Calculated properties

compound	system	theory	remark	result
β-trisilicon tetranitride	Ti_Si-Mg_Si, charge -2, C1 symmetry, local vibrational mode: the 2nd highest of 4, mostly of atoms other than the defect's Mg	HSE06 at r2SCAN's lattice	may lie within the host's longitudinal optical band	ω_harm 1193 cm-1
hydroxylated monoclinic HfO2(-111), with 2.3 terminal OH and 2.3 bridging OH per nm²	band of the bend of OH bonded to two Hf (the lower in wavenumber of 2 such; 2 modes per cell) at the reacting site before the step OH* + EtSH → SEt* + H2O, 1.3 nm² cell	rev-vdW-DF2	such values missed their lab check in r2SCAN+rVV10	intensity-weighted band centre (harmonic) 939 cm-1
α-cristobalite SiO2(101) with a single-silanol density of 4.9 nm⁻²	band of the wag of SiH2 bonded to two O (mixed with the Si-O stretch of OH bonded to Si; one mode per cell) at the reacting site after the step O-SiH3* + H2O → O-SiH2(OH)* + H2 (earlier: SiH3(NiPr2) binds at O-H and loses NiPr2 as HNiPr2), supercell cross-section 1.6 nm²	PBEsol	such values missed their lab check in r2SCAN+rVV10; the product may have lower forms	harmonic vibrational wavenumber ν̃ 892 cm-1
H-terminated Si0.5Ge0.5(100)-(2×1) (one H per dimer atom)	band of the umbrella of CH3 bonded to Si (3 modes per cell) at the reacting site after the step Si-H* + SiMe3(NMe2) → Si-SiMe3* + HNMe2, supercell cross-section 1.2 nm²	PBEsol	one random arrangement of the alloy; the product may have lower forms	intensity-weighted band centre (harmonic) 1200 cm-1
bare AlN(10-10)	band of the rock of CH3 bonded to N (the 4th highest in wavenumber of 4 such; one mode per cell) at the reacting site after the step SiMe3(NMe2) → SiMe3* + NMe2*, supercell cross-section 0.9 nm²	rev-vdW-DF2	the product may have lower forms	harmonic vibrational wavenumber ν̃ 1031 cm-1
hydroxylated α-Al2O3(0001) surface with 15.3 bridging OH groups per nm²	band of the O-H stretch of weakly hydrogen-bonded OH bonded to two Al (3 modes per cell) at the reacting site after the step O-H* + HfCl4 → O-HfCl3* + HCl, supercell cross-section 1.4 nm²	rev-vdW-DF2	such values missed their lab check in r2SCAN+rVV10; the product may have lower forms	intensity-weighted band centre (harmonic) 3572 cm-1
diamond cubic elemental silicon	N_i-Se_Si, charge +1, Cs symmetry, local vibrational mode: the highest of 3	RPBE at r2SCAN's lattice	-	harmonic frequency calculated in the 64-atom host supercell with one k-point 1011 cm-1
Ge(100)-(2×1), with one OH and one H on each dimer, and every OH on the same side of the row	band of the Ge-O stretch of OH bonded to Ge and Hf (one mode per cell) at the reacting site after the step O-H* + HfCl4 → O-HfCl3* + HCl, 1.3 nm² cell	rev-vdW-DF2	the product may have lower forms	harmonic vibrational wavenumber ν̃ 477 cm-1